Formula, Symmetry, System, Functional, Remark, Result
tetragonal La2AgSn2, "P4/mbm, tetragonal", -, PET-OMat-S (machine-learned potential), -, shear modulus (Hill average) 28.57 GPa; Young's modulus (Hill average) 72.97 GPa; elastic constant C11 69.67 GPa; elastic constant C12 39.20 GPa; elastic constant C13 44.92 GPa; elastic constant C33 106.1 GPa
Zr2Zn3, P4/mbm, "neutral Zn-on-Zr antisite, 30-atom cell, Zr-rich", LDA, doubtful: it includes the strain energy of another functional's geometry, defect formation energy 2.48 eV
Ni2SnSb, -, "(010)-oriented film, approximately 10 Å thick, indexed in the ordered unit cell, with Ge on the outermost Sn sites", PBEsol, -, mean distance to the nearest neighbour 2.475 Å; height between the outermost atoms 8.798 Å; distance from a replaced site to the nearest atom of the rest of the film 2.378 Å
trigonal Hf2TiC3, "P-3m1, trigonal", -, r²SCAN+rVV10, -, density of states within about 0.4 eV of the Fermi level 0.139 states/eV per atom
GaAl2As3, Cmc21, "(110) surface, 12.0 Å film", PBEsol, -, calculated band gap 1.38 eV
hexagonal Mg14CrGa, "P-6m2, hexagonal", "neutral missing Mg atom (V_{Mg}) (next to 2 Ga and 10 Mg), pure-element reservoirs, 32-atom supercell", PET-OMat-S (machine-learned potential), -, defect formation energy 0.82 eV
rhombohedral Cs3GaF6, "R-3, rhombohedral", -, HSE06, -, mean electron mass 0.44 m_e
monoclinic La2AgGa2, "C2/m, monoclinic", -, r²SCAN, -, density of states within about 0.4 eV of the Fermi level 0.736 states/eV per atom
tetragonal ScHfZn2(110) slab, "P4/mmm, tetragonal", 9.2 Å thick, optB88-vdW, -, work function 3.44 eV
tetragonal AuAg4(110) slab, "I4/m, tetragonal", 4.5 Å thick, HSE06, doubtful: it includes the strain energy of another functional's geometry, surface energy 0.90 J/m2
hexagonal Ta4B3Sn, "P6_3/mmc, hexagonal", "neutral missing Ta atom (V_{Ta}) (3-fold site), calculated in a cell of 48 atoms", PBEsol, -, density of states within about 0.4 eV of the Fermi level 0.269 states/eV per atom
tetragonal MgCu4Zn3, "P4/mmm, tetragonal", "substitutional Ga on the Zn site (Ga_{Zn}) (site 3 of 3), on 1 of 12 sublattice sites", vdW-DF-cx, -, density of states within about 0.4 eV of the Fermi level 0.251 states/eV per atom
rhombohedral MgVN2(10-10) slab, "R-3m, rhombohedral", 6.7 Å thick, r²SCAN, -, mean distance to the nearest neighbour 1.904 Å; distance between the film's outermost nuclei 6.828 Å; shortest distance between two atoms 1.647 Å
orthorhombic Hf2NiC(110) slab, "Cmcm, orthorhombic", 9.8 Å thick, HISS, -, calculated band gap 0.00 eV
tetragonal ZrTa2WC4(100) slab, "I-4m2, tetragonal", 4.5 Å thick, PBEsol, doubtful, density of states within about 0.2 eV of the Fermi level 0.327 states/eV per atom
tetragonal CsKPdH4(100) slab, "I-4m2, tetragonal", 12.1 Å thick, r²SCAN+D3(BJ)-ATM, doubtful: it includes the strain energy of another functional's geometry, surface energy 0.19 J/m2